Calculated properties

We ran r2SCAN+rVV10//rev-vdW-DF2 on breakdown of CH₃N(CH₃)CH₂CH₂N(CH₂)CH₂ already adsorbed on Co/Si-terminated CoSi₂(110) into CH₃N(CH₃)CH₂CH₂NCH₂* and CH₂* (remark: not checked against measurements) and found that its reaction energy at infinite separation of the adsorbed species is -1.05 eV.
We ran HSE06-D3(BJ)//r2SCAN+rVV10 with a CCSD(T) cluster correction on the reaction O-H* + O-AlMe2* → (O)2AlMe* + CH4 (later ligand exchange; following O-H* + AlMe3 → O-AlMe2* + CH4; the grafted Al is bonded to one O and one OH of the surface) on α-cristobalite SiO₂(101) with a single-silanol density of 4.9 nm⁻² (simulation box cross-sectional area: 1.63 nm2) (remark: not checked against measurements) and found that its energy of reaction including desorption of the gaseous product is -0.73 eV, its reaction energy to the adsorbed products, before desorption is -0.91 eV and its energy required to desorb the gaseous product is 0.18 eV.
We ran rev-vdW-DF2 on *CHCHCC(O)CH₂CH₂CC + *O → *CCHCC(O)CH₂CH₂CC + *OH on Ir(100) (remark: not checked against measurements) and found that its reaction energy at infinite separation of the adsorbed species is 0.33 eV.
When the reaction SiH₄(a) + F(a) → SiH₃(a) + HF(a) on Si-terminated (112) tetragonal MoSi₂ precovered to 16.9 F per nm² (slab area 1.24 × 10⁻¹⁴ cm² per cell) is calculated with rev-vdW-DF2 (remark: not checked against measurements; the surface itself rearranges; the layer rearranges into a higher form than its reference, and a lower one may exist; the layer has a lower arrangement that the search missed; may include a further rebuilding of the surface), the reaction energy at infinite separation of the adsorbed species is 1.05 eV.
When the reaction SbH3(g) → SbH2* + H* (dissociative adsorption) at two top atoms that face each other across a trough (bare Si and bare Si) on otherwise H-passivated Si(110) surface (slab model with a 1.25 nm² lateral cell) is calculated with ωB97M-V//r2SCAN+rVV10 (remark: not checked against measurements), the E(product) − E(separated reactants) is -3.09 eV.
We ran RPBE//rev-vdW-DF2 on the reaction Al(CH3CH(CH2)CH3)F2* → Al(CH3CH(CH2)CH3)F* + F* on Al-terminated D023-ZrAl3(110) (remark: this method puts whole depositions too far uphill) and found that its reaction energy at infinite separation of the adsorbed species is 0.24 eV.
We ran optB88-vdW//rev-vdW-DF2 on the reaction Rh(cod)(Cp)* + O* → Rh(Cp)* + cyclo[CH(O)CH2CH2CHCHCH2CH2CH]* on Rh(100) (cod: 1,5-cyclooctadiene) (remark: this method puts whole depositions too far uphill) and found that its reaction energy at infinite separation of the adsorbed species is -1.34 eV.
When the reaction Si-C + HCl → Si-Cl + H-C of one molecule with one Si-C bond in amorphous SiOCN with 11% H (modelled as Si40O40N18C10H14) (at one 1.98 Å bond picked for a low product, with the attacked Si bonded to 2 O, 1 N and 1 C, and the leaving C to 2 H and 2 Si at angles of 97°, 109° and 140° to the bond) is calculated with r2SCAN+rVV10 (remark: this method missed its lab check on reaction energies; the glass is a bond-switching model), the product-state energy with the free molecule plus empty glass as the zero of energy (negative = more stable) is -2.77 eV.
We ran RPBE//rev-vdW-DF2 on the reaction Ru(chd)(CO)3* + O* → Ru(cyclo[CH2CHCHCHCHCH])(CO)3* + OH* on Ru(10-15) (chd: 1,3-cyclohexadiene) (remark: this method puts whole depositions too far uphill; an adsorbate's ring lies on the surface, and has nearly left its metal) and found that its reaction energy at infinite separation of the adsorbed species is 0.13 eV.
We ran r2SCAN+rVV10//rev-vdW-DF2 on the reaction Al(CH3CH(CH2)CH3)(dmap)* → Al(CH3CH(CH2)CH3)* + dmap* on Al/Cu-terminated θ-CuAl2(101) (dmap: 1-dimethylamino-2-propoxide) (remark: this method puts whole depositions too far uphill) and found that its reaction energy at infinite separation of the adsorbed species is 0.58 eV.
When the reaction SbH* → Sb* + H* (decomposition of an adsorbed fragment; the group's H moves to a surface Ge atom that is bonded to its site) bridging neighbouring atoms of two dimers in one row (Si and Si) on otherwise clean Si0.5Ge0.5(001)-2×1, strained to the lattice of Si (−2.0%) (2.36 nm² cell) is calculated with RPBE//r2SCAN+rVV10 (remark: not checked against measurements; one random arrangement of the alloy; the reference surface relaxed to a lower form), the E_rxn is 0.08 eV and the reaction energy for forming the product at the most favourable site found is -0.15 eV.
When the reaction O-H* + ZnEt2 → O-ZnEt* + C2H6 (first ligand exchange) on hydroxylated (110) face of rutile SnO₂ with 4.7 terminal OH and 4.7 bridging OH per nm² (slab model with a 1.29 nm² lateral cell) is calculated with RPBE//r2SCAN+rVV10 (remark: not checked against measurements; sensitive to the slab's thickness), the reaction energy from separated reactants to separated products is -0.83 eV, the reaction energy from separated reactants to separated products, best site found is -1.20 eV, the E(adsorbed products) − E(separated reactants), before desorption is -0.68 eV and the ΔE_des of the gaseous product is -0.15 eV.
When the reaction N-SiH2(NHtBu)* + NH2 → N-SiH(NH2)(NHtBu)* + H (ligand's substitution by a radical; following N-H* + SiH2(NHtBu)2 → N-SiH2(NHtBu)* + tBuNH2; the grafted Si is bonded to one NH of the surface) on β-phase Si₃N₄(0001) with surface group densities of 6.0 nm⁻² (NH₂) and 6.0 nm⁻² (NH) (slab model with a 1.50 nm² lateral cell) is calculated with rev-vdW-DF2//r2SCAN+rVV10 (remark: not checked against measurements), the reaction energy from separated reactants to separated products is -0.71 eV.
We ran optB88-vdW//rev-vdW-DF2 on the dissociation of adsorbed CHNCH into adsorbed CHNC and H on Pt(111) (remark: not checked against measurements) and found that its reaction energy at infinite separation of the adsorbed species is 0.31 eV.
When the reaction CH₃OH* → CH₃* + OH* on Mo(321) precovered with 1.2 PhEt per nm² (1.67 nm² cell, PhEt: ethylbenzene) is calculated with rev-vdW-DF2 (remark: not checked against measurements), the reaction energy at infinite separation of the adsorbed species is -2.37 eV.
We ran rev-vdW-DF2 on r2SCAN+rVV10 geometries on the reaction Ge-S + H2 → Ge-H + H-S of one molecule with one Ge-S bond in GeS₂ (amorphous) (3 typical bonds, averaged) (remark: the same calculation in r2SCAN+rVV10 missed its lab check on reaction energies; a learned potential made the glass) and found that its product-state energy with the free molecule plus empty glass as the zero of energy (negative = more stable) is 0.45 eV.